DFT results

MVS run on (100) BCa3Ir2 surface in C2/c, 9.0 Å thin film finished: WF = 3.05 eV
r2SCAN-L run on Sr2Pt3Zn6, (10-10) film, about 13 Å thick (on the ordered crystal's own axes) finished: WF = 3.27 eV
r2SCAN+rVV10 run on FeCoNi4 in Pmm2, (110) surface, 8.0 Å film finished: WF = 5.05 eV
HISS run on EuPdGe3 in I4mm, (100) surface, 8.9 Å film finished: WF = 4.33 eV
BLYP run on RuNi2Cu in R3m, (11-20) surface, 7.7 Å film (remark: doubtful) finished: WF = 3.91 eV
r2SCAN+SOC run on (010) BaGe2Ru2 surface in Fddd, 7.9 Å thin film finished: WF = 3.80 eV
r2SCAN+D3(BJ) run on S8TaZr3 in R-3m, sheet, 1-layer slab finished: WF = 5.31 eV
GGA-PBEsol run on (0001) Mn2Ni9Pt surface in P-3m1, 12.3 Å thin film finished: WF = 5.12 eV
HSE06 run on CaAg2GeSi in I4mm, (100) surface, 4.3 Å film finished: WF = 3.67 eV
r²SCAN run on PtPdNi2 in R-3m, (11-20) surface, 6.7 Å film finished: WF = 4.57 eV
r²SCAN run on (110) AsCZr3 surface in Cmcm, 6.6 Å thin film finished: WF = 3.27 eV
WC run on MgZr2, (10-11) film, about 14 Å thick, with Cd for the outermost Mg finished: WF = 3.50 eV
optPBE-vdW run on Hf3Se8Te2Ti2, sheet finished: WF = 5.32 eV
HSE06 run on (110) CN3Nb2Ti2 surface in P4/mmm, 4.3 Å thin film finished: WF = 2.84 eV
HSE06 run on (100) AgPd4Sn surface in C2/m, 8.4 Å thin film finished: WF = 4.43 eV
HSE06 run on Ta5W in Cmmm, (010) surface, 13.8 Å film finished: WF = 4.94 eV
HISS run on (010) Ba2CaO6Ta surface in C2/m, 5.9 Å thin film finished: WF = 6.31 eV
HSE06 run on SrSc4Zn5, (110) film, about 7 Å thick (on the ordered crystal's own axes), with Ca for the outermost Sr finished: WF = 3.79 eV
GGA-PBEsol run on (11-20) AgBaSi surface in P6_3/mmc, 6.6 Å thin film finished: WF = 3.09 eV
GGA-PBEsol run on Ti2Rh3 in I4/mmm, (001) surface, 14.9 Å film finished: WF = 4.40 eV
r2SCAN+rVV10 run on (10-10) OZr3 surface in R-3c, 8.1 Å thin film finished: WF = 3.19 eV
HSE06 run on (101) Co2Fe6N surface in I4/mmm, 8.2 Å thin film finished: WF = 4.60 eV
vdW-DF3-opt1 run on (110) AuPd2Zn surface in Fm-3m, 11.0 Å thin film finished: WF = 5.17 eV
BLYP run on (100) FeIr2Pt surface in I-4m2, 3.8 Å thin film finished: WF = 4.59 eV